Computed values

Calculations on Pb2SbBr (P3m1) (+1.5% biaxial strain in the (0001) plane) with PBEsol yield a theoretical smallest direct gap of 0.679 eV. With PET-OMAD-S (machine-learned potential), we obtain for BaZrGe2Si2 (Imm2, orthorhombic) a formation energy of -0.4 eV per atom.